Calculated properties

BaAu4Ga4 [I4/m]; r²SCAN; r2SCAN electron-phonon resistivity at 300 K in the lowest-resistivity direction: 22.03 μΩ·cm; ratio of the largest to the smallest principal resistivity calculated with r2SCAN: 2.74; phonon contribution to the resistivity at 77 K (Ziman formula, r2SCAN meta-GGA): 8.54 μΩ·cm; relative temperature coefficient of the electron-phonon resistivity, d(ln ρ)/dT, at 300 K: 0.341 % per K; Drude mean free time of electrons at 300 K from the r2SCAN functional: 11.8 fs; r2SCAN plasma frequency: 3.30 eV
ScHf3N4 [Pm-3m]; r²SCAN; r2SCAN electron-phonon resistivity at 300 K in the lowest-resistivity direction: 12.18 μΩ·cm; ratio of the largest to the smallest principal resistivity calculated with r2SCAN: 1.00; phonon contribution to the resistivity at 77 K (Ziman formula, r2SCAN meta-GGA): 1.35 μΩ·cm; r2SCAN phonon-limited TCR at 300 K: 0.430 % per K; Drude mean free time of electrons at 300 K from the r2SCAN functional: 6.1 fs; r2SCAN plasma frequency: 8.09 eV
Rh4Zn3Sb [I4/mmm]; r²SCAN; r2SCAN electron-phonon resistivity at 300 K in the lowest-resistivity direction: 4.66 μΩ·cm; ratio of the largest to the smallest principal resistivity calculated with r2SCAN: 1.02; phonon contribution to the resistivity at 77 K (Ziman formula, r2SCAN meta-GGA): 0.75 μΩ·cm; r2SCAN phonon-limited TCR at 300 K: 0.359 % per K; Drude mean free time of electrons at 300 K from the r2SCAN functional: 49.7 fs; r2SCAN plasma frequency: 4.58 eV
Na3Pt4Ge4 [I-43m]; r²SCAN; r2SCAN electron-phonon resistivity at 300 K in the lowest-resistivity direction: 27.36 μΩ·cm
Y2RhSi [Amm2]; r²SCAN; r2SCAN electron-phonon resistivity at 300 K in the lowest-resistivity direction: 56.24 μΩ·cm; ratio of the largest to the smallest principal resistivity calculated with r2SCAN: 2.75; phonon contribution to the resistivity at 77 K (Ziman formula, r2SCAN meta-GGA): 14.45 μΩ·cm; r2SCAN phonon-limited TCR at 300 K: 0.352 % per K; Drude mean free time of electrons at 300 K from the r2SCAN functional: 7.7 fs; r2SCAN plasma frequency: 2.91 eV
Sc4TaN5 [I4/m]; r²SCAN; r2SCAN electron-phonon resistivity at 300 K in the lowest-resistivity direction: 21.95 μΩ·cm; ratio of the largest to the smallest principal resistivity calculated with r2SCAN: 1.09; phonon contribution to the resistivity at 77 K (Ziman formula, r2SCAN meta-GGA): 2.32 μΩ·cm; r2SCAN phonon-limited TCR at 300 K: 0.447 % per K; Drude mean free time of electrons at 300 K from the r2SCAN functional: 8.1 fs; r2SCAN plasma frequency: 5.18 eV
ScNi2 [Fd-3m]; r²SCAN; r2SCAN electron-phonon resistivity at 300 K in the lowest-resistivity direction: 26.71 μΩ·cm
Sc3CO2 [C2/c]; r²SCAN; r2SCAN electron-phonon resistivity at 300 K in the lowest-resistivity direction: 12.56 μΩ·cm; ratio of the largest to the smallest principal resistivity calculated with r2SCAN: 1.11; phonon contribution to the resistivity at 77 K (Ziman formula, r2SCAN meta-GGA): 0.41 μΩ·cm; r2SCAN phonon-limited TCR at 300 K: 0.504 % per K; Drude mean free time of electrons at 300 K from the r2SCAN functional: 16.8 fs; r2SCAN plasma frequency: 4.72 eV
rock-salt scandium monoselenide; r²SCAN; r2SCAN electron-phonon resistivity at 300 K in the lowest-resistivity direction: 55.80 μΩ·cm; ratio of the largest to the smallest principal resistivity calculated with r2SCAN: 1.00; phonon contribution to the resistivity at 77 K (Ziman formula, r2SCAN meta-GGA): 11.58 μΩ·cm; r2SCAN phonon-limited TCR at 300 K: 0.345 % per K; Drude mean free time of electrons at 300 K from the r2SCAN functional: 2.4 fs; r2SCAN plasma frequency: 6.01 eV
Ti4ZnN2 [Cmcm]; r²SCAN; r2SCAN electron-phonon resistivity at 300 K in the lowest-resistivity direction: 18.63 μΩ·cm
GaTi4N3 [P63/mmc]; r²SCAN; r2SCAN electron-phonon resistivity at 300 K in the lowest-resistivity direction: 48.98 μΩ·cm; ratio of the largest to the smallest principal resistivity calculated with r2SCAN: 1.02; phonon contribution to the resistivity at 77 K (Ziman formula, r2SCAN meta-GGA): 3.31 μΩ·cm; r2SCAN phonon-limited TCR at 300 K: 0.453 % per K; Drude mean free time of electrons at 300 K from the r2SCAN functional: 35.8 fs; r2SCAN plasma frequency: 1.66 eV
Pr2Cu2Sn3 [Cmcm]; r²SCAN; r2SCAN electron-phonon resistivity at 300 K in the lowest-resistivity direction: 34.86 μΩ·cm; ratio of the largest to the smallest principal resistivity calculated with r2SCAN: 4.63; phonon contribution to the resistivity at 77 K (Ziman formula, r2SCAN meta-GGA): 9.69 μΩ·cm; r2SCAN phonon-limited TCR at 300 K: 0.347 % per K; Drude mean free time of electrons at 300 K from the r2SCAN functional: 16.4 fs; r2SCAN plasma frequency: 2.47 eV
Pd6AlSe2 [I4mm]; r²SCAN; r2SCAN electron-phonon resistivity at 300 K in the lowest-resistivity direction: 64.72 μΩ·cm
La4Zn2O [I4/mmm]; r²SCAN; r2SCAN electron-phonon resistivity at 300 K in the lowest-resistivity direction: 50.89 μΩ·cm; ratio of the largest to the smallest principal resistivity calculated with r2SCAN: 1.12; phonon contribution to the resistivity at 77 K (Ziman formula, r2SCAN meta-GGA): 10.48 μΩ·cm; r2SCAN phonon-limited TCR at 300 K: 0.349 % per K; Drude mean free time of electrons at 300 K from the r2SCAN functional: 15.9 fs; r2SCAN plasma frequency: 2.42 eV
K3Pt4Cd4 [I-43m]; r²SCAN; r2SCAN electron-phonon resistivity at 300 K in the lowest-resistivity direction: 35.17 μΩ·cm
rock-salt tantalum(IV) carbide; r²SCAN; r2SCAN electron-phonon resistivity at 300 K in the lowest-resistivity direction: 19.23 μΩ·cm
Sc2BiSe [R-3m]; r²SCAN; r2SCAN electron-phonon resistivity at 300 K in the lowest-resistivity direction: 39.27 μΩ·cm; ratio of the largest to the smallest principal resistivity calculated with r2SCAN: 1.69; phonon contribution to the resistivity at 77 K (Ziman formula, r2SCAN meta-GGA): 7.29 μΩ·cm; r2SCAN phonon-limited TCR at 300 K: 0.359 % per K; Drude mean free time of electrons at 300 K from the r2SCAN functional: 8.1 fs; r2SCAN plasma frequency: 3.64 eV
tungsten diarsenide [C2/m]; r²SCAN; r2SCAN electron-phonon resistivity at 300 K in the lowest-resistivity direction: 37.82 μΩ·cm; ratio of the largest to the smallest principal resistivity calculated with r2SCAN: 3.64; phonon contribution to the resistivity at 77 K (Ziman formula, r2SCAN meta-GGA): 11.25 μΩ·cm; r2SCAN phonon-limited TCR at 300 K: 0.357 % per K; Drude mean free time of electrons at 300 K from the r2SCAN functional: 7.8 fs; r2SCAN plasma frequency: 3.07 eV
BaPd2SnAs [I4/mmm]; r²SCAN; r2SCAN electron-phonon resistivity at 300 K in the lowest-resistivity direction: 19.17 μΩ·cm
ScMg2Ni [Cmcm]; r²SCAN; r2SCAN electron-phonon resistivity at 300 K in the lowest-resistivity direction: 22.20 μΩ·cm; ratio of the largest to the smallest principal resistivity calculated with r2SCAN: 1.33; phonon contribution to the electrical resistivity at 77 K (Ziman formula): 4.41 μΩ·cm; r2SCAN phonon-limited TCR at 300 K: 0.358 % per K; Drude mean free time of electrons at 300 K from the r2SCAN functional: 10.2 fs; r2SCAN plasma frequency: 4.35 eV
HoPt4 [Imma]; r²SCAN; r2SCAN electron-phonon resistivity at 300 K in the lowest-resistivity direction: 14.22 μΩ·cm
LaPdGa6 [P4/mmm]; r²SCAN; r2SCAN electron-phonon resistivity at 300 K in the lowest-resistivity direction: 19.51 μΩ·cm; ratio of the largest to the smallest principal resistivity calculated with r2SCAN: 2.29; phonon contribution to the resistivity at 77 K (Ziman formula, r2SCAN meta-GGA): 4.56 μΩ·cm; r2SCAN phonon-limited TCR at 300 K: 0.351 % per K; Drude mean free time of electrons at 300 K from the r2SCAN functional: 9.1 fs; r2SCAN plasma frequency: 4.72 eV
La4Bi3Te [I4/mmm]; r²SCAN; r2SCAN electron-phonon resistivity at 300 K in the lowest-resistivity direction: 29.56 μΩ·cm
ZrNb2C3 [P-3m1]; r²SCAN; r2SCAN electron-phonon resistivity at 300 K in the lowest-resistivity direction: 27.67 μΩ·cm; ratio of the largest to the smallest principal resistivity calculated with r2SCAN: 1.01; phonon contribution to the resistivity at 77 K (Ziman formula, r2SCAN meta-GGA): 2.98 μΩ·cm; relative temperature coefficient of the electron-phonon resistivity, d(ln ρ)/dT, at 300 K: 0.427 % per K; Drude mean free time of electrons at 300 K from the r2SCAN functional: 5.8 fs; r2SCAN plasma frequency: 5.52 eV
Nb6InC4 [Cmcm]; r²SCAN; r2SCAN electron-phonon resistivity at 300 K in the lowest-resistivity direction: 46.31 μΩ·cm
RhPt3Bi8 [P2/m]; r²SCAN; r2SCAN electron-phonon resistivity at 300 K in the lowest-resistivity direction: 16.87 μΩ·cm
YZr3N4 [Cmmm]; r²SCAN; r2SCAN electron-phonon resistivity at 300 K in the lowest-resistivity direction: 17.21 μΩ·cm; ratio of the largest to the smallest principal resistivity calculated with r2SCAN: 1.05; phonon contribution to the electrical resistivity at 77 K (Ziman formula): 1.54 μΩ·cm; r2SCAN phonon-limited TCR at 300 K: 0.434 % per K; Drude mean free time of electrons at 300 K from the r2SCAN functional: 6.0 fs; r2SCAN plasma frequency: 6.81 eV
Ba12PtAu6 [R-3]; r²SCAN; r2SCAN electron-phonon resistivity at 300 K in the lowest-resistivity direction: 140.42 μΩ·cm
Tb2Ni3Si5 [Ibam]; r²SCAN; r2SCAN electron-phonon resistivity at 300 K in the lowest-resistivity direction: 18.99 μΩ·cm
Ti3Ta2C4 [C2/m]; r²SCAN; r2SCAN electron-phonon resistivity at 300 K in the lowest-resistivity direction: 22.80 μΩ·cm
LuZnSn [P63/mmc]; r²SCAN; r2SCAN electron-phonon resistivity at 300 K in the lowest-resistivity direction: 19.07 μΩ·cm; ratio of the largest to the smallest principal resistivity calculated with r2SCAN: 2.36; phonon contribution to the resistivity at 77 K (Ziman formula, r2SCAN meta-GGA): 4.45 μΩ·cm; r2SCAN phonon-limited TCR at 300 K: 0.350 % per K; Drude mean free time of electrons at 300 K from the r2SCAN functional: 30.4 fs; r2SCAN plasma frequency: 2.61 eV
TbNiIn2 [Cmcm]; r²SCAN; r2SCAN electron-phonon resistivity at 300 K in the lowest-resistivity direction: 18.16 μΩ·cm